Compound & System & Method & Remark & Estimated outward kinetic energy E_k retained by MoCl after ejection by a recoil of 15.7 eV [eV] \\
\hline
Cl-doped ML MoS2, 1.4 nm⁻² of Cl on S sites & recoil ejection of Mo from the surface, Mo launched straight out along the surface normal, 5×Mo-S + 1×Mo-Cl bonds, 1.77 Å under the highest atom, A = 1.40 nm², T = 0 K & r2SCAN molecular dynamics & not checked against measurements & 0.79 \\